{"compound": "Sn3SeTe2", "space_group": "P-3m1", "system": "+1% uniaxial strain along [0001], other dimensions held", "method": "LAK", "ΔE vs. the undeformed cell [meV atom⁻¹]": 0.610, "tension-positive uniaxial stress [GPa]": 0.608}
{"compound": "Rh3Ag2", "space_group": "R-3m", "system": "on the lattice of Rh3Pd2", "method": "r²SCAN", "electronic density of states near the Fermi level (within about 0.2 eV) [states/eV per atom]": 1.046}
{"compound": "TiZnAl", "space_group": "P63/mmc", "system": "+2% uniaxial strain along [1-100]", "method": "PBEsol", "ΔE vs. the undeformed cell [meV atom⁻¹]": 3.616, "tension-positive uniaxial stress [GPa]": 3.769}
{"compound": "zinc blende SiGe", "method": "HSE06", "theoretical E_g (direct) [eV]": 2.569, "hole effective mass (harmonic mean over directions) [m₀]": 0.165}
{"compound": "Ba3SnS4", "space_group": "Pmm2", "method": "GLLB-SC", "average electron effective mass [m₀]": 0.66}
{"compound": "SnGeBi4Te8", "space_group": "Cm", "system": "-1.5% uniaxial strain along [010]", "method": "r2SCAN+D3(BJ)", "cell volume per atom [Å³ per atom]": 33.3}
{"compound": "SbS2", "space_group": "C2/m", "method": "r2SCAN+D3(BJ)", "theoretical band gap [eV]": 0.95}
{"compound": "Cu3CS4", "space_group": "I-42m", "system": "-1% uniaxial strain along [001]", "method": "LDA", "remark": "doubtful: the average over energy may be far from the value at the Fermi level itself, and can even change the other way", "electronic density of states near the Fermi level (within about 0.2 eV) [states/eV per atom]": 0.632}
{"compound": "HoFe3B2", "space_group": "P6/mmm", "method": "HSE06", "remark": "doubtful: a reported test of magnetic order or of stability may not show what is said of it", "total magnetic moment per atom [μ_B/atom]": 1.69}
{"compound": "Cu2ZnGeS2Te2", "space_group": "C2", "method": "r²SCAN", "cell volume per atom [Å³ per atom]": 22.5}
{"compound": "Kr", "space_group": "Im-3m", "system": "at 2 GPa", "method": "r2SCAN+D3(BJ)", "cell volume per atom [Å³ per atom]": 36.3}
{"compound": "Au2HgSiS3Te", "space_group": "Cm", "method": "r²SCAN", "remark": "doubtful: it includes the strain energy of another functional's geometry", "ΔH_f [eV atom⁻¹]": -0.20}
{"compound": "K2NiH4", "space_group": "I4/mmm", "system": "on the lattice of Rb2NiH4", "method": "PET-OMat-S (machine-learned potential)", "B_0 [GPa]": 8}
{"compound": "Sr4Ir4Ga2SiGe", "space_group": "I4mm", "method": "PBEsol", "ΔH_f [eV atom⁻¹]": -0.60}
{"compound": "Co4P4Se3S", "space_group": "R3", "system": "+3% biaxial strain in the (11-20) plane, other dimensions held", "method": "r²SCAN", "ΔE vs. the undeformed cell [meV atom⁻¹]": 26.91, "mean biaxial stress (tension positive) [GPa]": 9.559}
{"compound": "white tin (Sn)", "system": "+2.4% uniaxial strain along [001]", "method": "SG4", "electronic density of states near the Fermi level (within about 0.2 eV) [states/eV per atom]": 0.462, "mean carrier speed at the Fermi energy [10⁵ m/s]": 12.69, "tension-positive uniaxial stress [GPa]": 1.736}
{"compound": "C7H5BrSe2", "space_group": "P21", "method": "HSE06+D3(BJ)", "remark": "doubtful: it includes the strain energy of another functional's geometry", "ΔH_f [eV atom⁻¹]": 0.18}
{"compound": "AlAsSe", "space_group": "P21/m", "method": "r2SCAN+D3(BJ)", "B_0 [GPa]": 21}
{"compound": "LiScPdGe", "space_group": "P-43m", "system": "-0.5% biaxial strain in the (111) plane", "method": "PBEsol", "electronic density of states near the Fermi level (within about 0.4 eV) [states/eV per atom]": 0.459, "ΔE vs. the undeformed cell [meV atom⁻¹]": 0.441, "mean biaxial stress (tension positive) [GPa]": -0.820}
{"compound": "TiTa7", "space_group": "P4/mmm", "system": "-1% uniaxial strain along [001]", "method": "EAM (force field)", "ΔE vs. the undeformed cell [meV atom⁻¹]": 0.673, "tension-positive uniaxial stress [GPa]": -1.173}
{"compound": "SiH4", "space_group": "I-43m", "system": "-1.6% biaxial strain in the (111) plane", "method": "r2SCAN+D3(BJ)", "theoretical band gap [eV]": 7.23}
{"compound": "BaSrRu2Rh4In8", "space_group": "P2/m", "method": "PBEsol", "B_0 [GPa]": 76}
{"compound": "SrRuTeO6", "space_group": "P-31c", "method": "PBEsol+DMFT", "largest paramagnetic-state d-shell local moment at long times [Bohr magnetons]": 1.733, "highest instantaneous on-site magnetic moment of the d electrons [Bohr magnetons]": 2.087}
{"compound": "GeSn3O8", "space_group": "P2/m", "method": "LDA", "hole effective mass (harmonic mean over directions) [m₀]": 1.437}